First-principles data

We ran r2SCAN meta-GGA on Cu₈In₆RhSnO₁₆ (P1) and found that its enthalpy of formation is -1.15 eV atom⁻¹.

When Sr2HgIn (Fm-3m) is calculated with r2SCAN+rVV10, the enthalpy of formation is -0.57 eV atom⁻¹.

We ran r2SCAN meta-GGA on the niobium oxide NbO₂ (P2₁/c) (spin polarisation off) and found that its enthalpy of formation is -2.79 eV atom⁻¹. In experiments on NbO2 (I41/a), the formation enthalpy is -795.7 kJ/mol (298 K).

When VSbF₈ (P1̄) is calculated with r2SCAN+rVV10, the enthalpy of formation is -2.80 eV atom⁻¹.

When (NO2)Cu2F5 (C2/c) is calculated with r2SCAN+rVV10, the enthalpy of formation is -1.29 eV atom⁻¹.

When SnGeSiS6 (P1) is calculated with r2SCAN+rVV10, the enthalpy of formation is -0.55 eV atom⁻¹.

When TiRuS3 (P21/m) is calculated with r2SCAN+rVV10, the enthalpy of formation is -1.15 eV atom⁻¹.

When the cobalt aluminum boride CoAlB (Pnma) is calculated with r2SCAN meta-GGA, the enthalpy of formation is -0.29 eV atom⁻¹.

We ran r2SCAN meta-GGA on Ba3MgMn6Cu2As6Te2 (P3m1) and found that its enthalpy of formation is -0.77 eV atom⁻¹.

We ran r2SCAN+U on the strontium yttrium cobalt oxide Sr₂YCoO₅ (P1̄) and found that its enthalpy of formation is -2.82 eV atom⁻¹.

We ran r2SCAN+rVV10 on the calcium scandium bismuth nitride Ca₆ScBi₃N₂ (I4/mmm) (spin polarisation off) and found that its enthalpy of formation is -1.26 eV atom⁻¹.

When the yttrium chromium sulfide Y₂Cr₂S₅ (P2₁/c) is calculated with r2SCAN+rVV10, the enthalpy of formation is -1.72 eV atom⁻¹.

We ran r2SCAN+rVV10 on CuHfSnO5 (Cmc21) and found that its enthalpy of formation is -2.21 eV atom⁻¹.

When Ti₃O₃N (Pm3̄m) is calculated with r2SCAN meta-GGA, the enthalpy of formation is -2.83 eV atom⁻¹.

We ran r2SCAN meta-GGA on the titanium boride Ti₃B (Pnma) and found that its enthalpy of formation is -0.42 eV atom⁻¹.

We ran r2SCAN meta-GGA on the Pd-Tl compound PdTl (P2₁3) and found that its enthalpy of formation is -0.17 eV atom⁻¹.

When LuAl3O6 (Iba2) is calculated with r2SCAN meta-GGA, the enthalpy of formation is -3.37 eV atom⁻¹.

When the strontium tantalum oxide Sr₃TaO₅ (R3̄) is calculated with r2SCAN meta-GGA, the enthalpy of formation is -3.06 eV atom⁻¹.

When the zinc titanium oxide Zn₂Ti₃O₈ (P3) is calculated with r2SCAN meta-GGA, the enthalpy of formation is -2.65 eV atom⁻¹.

We ran r2SCAN meta-GGA on AlTe₂I (I2₁2₁2₁) and found that its enthalpy of formation is -0.36 eV atom⁻¹.

We ran r2SCAN meta-GGA on AlMo3N5 (C2/m) and found that its enthalpy of formation is -0.77 eV atom⁻¹.

We ran r2SCAN meta-GGA on MnIn2AlO6 (P-6m2) and found that its enthalpy of formation is -2.25 eV atom⁻¹.

When Mn₇SF₁₂ (P1) is calculated with r2SCAN+U+rVV10, the enthalpy of formation is -2.67 eV atom⁻¹.

When the barium indium tin arsenide BaIn₂Sn₂As₂ (R3̄m) is calculated with r2SCAN+rVV10, the enthalpy of formation is -0.55 eV atom⁻¹.

We ran r2SCAN meta-GGA on the bismuth aluminum oxide BiAlO₃ (P1̄) and found that its enthalpy of formation is -2.23 eV atom⁻¹.

We ran r2SCAN+rVV10 on the hafnium molybdenum oxide HfMoO₅ (Pbcm) and found that its enthalpy of formation is -2.75 eV atom⁻¹.

We ran r2SCAN meta-GGA on KSr5Ti4V2N12 (P4mm) and found that its enthalpy of formation is -1.43 eV atom⁻¹.

We ran r2SCAN meta-GGA on the calcium platinum arsenide Ca₃PtAs₂ (Pnma) and found that its enthalpy of formation is -1.24 eV atom⁻¹.

When the titanium manganese carbide Ti₄MnC₅ (I4/m) is calculated with r2SCAN meta-GGA, the enthalpy of formation is -0.72 eV atom⁻¹.

We ran r2SCAN meta-GGA on the manganese zinc germanide Mn₃Zn₂Ge₅ (Cmcm) and found that its enthalpy of formation is -0.05 eV atom⁻¹.

We ran r2SCAN+U on Fe₂O(AsO₄) (C2/c) and found that its enthalpy of formation is -1.56 eV atom⁻¹.

When the barium indium selenide BaIn₂Se₄ (I422) is calculated with r2SCAN meta-GGA, the enthalpy of formation is -1.24 eV atom⁻¹.